[r2SCAN meta-GGA] (30-32) twin boundary in WC-type WC (remark: not checked against measurements): γGB = 3.554 J m-2, area-normalised excess volume = 0.13 Å